crystal  case  method  remark  result
a 3-atom Cu cluster on TiN(111), with a full layer of O in the places of the next N, and H on one O in three  lowest form found, unreacted with the surface  r²SCAN+rVV10  this method missed its lab check; the intact adatom is only metastable; an idealized termination  island binding energy per atom with respect to well-separated adatoms (> 0 if bound) 1.09 eV; E_(N−1) + E_1 − E_N (adsorbed clusters and isolated adatom) 1.85 eV
a 6-atom Ni cluster on Si(111), with one CH3 on each top Si atom  lowest form found, unreacted with the surface  r²SCAN+rVV10  this method missed its lab check; an atom lies within the surface; may include a change of the surface itself; includes the cost of raising sunken adatoms to the surface; a larger cell may hold a lower, longer shape; rests on an intact structure that is metastable against reacting with the surface; the flat form isn't level  island binding energy per atom with respect to well-separated adatoms (> 0 if bound) -0.19 eV; E_(N−1) + E_1 − E_N (adsorbed clusters and isolated adatom) -1.17 eV
a 2-atom Sn cluster on α-cristobalite SiO2(101) with 4.9 F per nm²  lowest form found, unreacted with the surface  rev-vdW-DF2  the same calculation in r2SCAN+rVV10 missed its lab check; the flat form isn't level  island binding energy per atom with respect to well-separated adatoms (> 0 if bound) 1.19 eV; E_(N−1) + E_1 − E_N (adsorbed clusters and isolated adatom) 2.38 eV
a 4-atom Mo cluster on Cu(100)  lowest form found, unreacted with the surface  RPBE  the same calculation in r2SCAN+rVV10 missed its lab check  island binding energy per atom with respect to well-separated adatoms (> 0 if bound) 1.83 eV; E_(N−1) + E_1 − E_N (adsorbed clusters and isolated adatom) 2.74 eV; energy per atom relative to the bulk metal 1.65 eV; binding energy per atom relative to free atoms (positive = bound) 4.01 eV; E_frag (2 + 2 atoms, fragments adsorbed) 1.86 eV
adsorbed antimony cluster of 2 atoms on clean α-Al2O3(0001)  lowest-energy structure found, unreacted with the surface  r²SCAN+rVV10  this method missed its lab check; the flat form isn't level  island binding energy per atom with respect to well-separated adatoms (> 0 if bound) 1.02 eV; E_(N−1) + E_1 − E_N (adsorbed clusters and isolated adatom) 2.04 eV; binding energy per atom relative to free atoms (positive = bound) 2.12 eV
Rh_3 cluster supported on a MoS2 monolayer  lowest-energy structure found, unreacted with the surface  PBEsol  the same calculation in r2SCAN+rVV10 missed its lab check; rests on an intact structure that is metastable against reacting with the surface  island binding energy per atom with respect to well-separated adatoms (> 0 if bound) 0.60 eV; E_(N−1) + E_1 − E_N (adsorbed clusters and isolated adatom) 1.03 eV; energy per atom relative to the bulk metal 2.23 eV; binding energy per atom relative to free atoms (positive = bound) 4.45 eV
a 4-atom W cluster on β-Si3N4(10-10) with 4.5 NH2 and 4.5 NH per nm²  lowest form found, unreacted with the surface  rev-vdW-DF2  the same calculation in r2SCAN+rVV10 missed its lab check; may include a change of the surface itself; rests on an intact structure that is metastable against reacting with the surface  island binding energy per atom with respect to well-separated adatoms (> 0 if bound) 3.84 eV; E_(N−1) + E_1 − E_N (adsorbed clusters and isolated adatom) 5.29 eV
In_2 cluster supported on a WSe2 monolayer  lowest-energy structure found, unreacted with the surface  r²SCAN+rVV10  this method missed its lab check  island binding energy per atom with respect to well-separated adatoms (> 0 if bound) 0.30 eV; E_(N−1) + E_1 − E_N (adsorbed clusters and isolated adatom) 0.61 eV; binding energy per atom relative to free atoms (positive = bound) 1.21 eV
Co_2 supported on the 0.25 ML (2×2) phase of hcp-bound O on Ru(0001)  lowest-energy structure found, unreacted with the surface  r²SCAN+rVV10  this method missed its lab check; rests on an intact structure that is metastable against reacting with the surface; the slab's magnetism may be an artefact  island binding energy per atom with respect to well-separated adatoms (> 0 if bound) 0.32 eV; E_(N−1) + E_1 − E_N (adsorbed clusters and isolated adatom) 0.63 eV; binding energy per atom relative to free atoms (positive = bound) 3.74 eV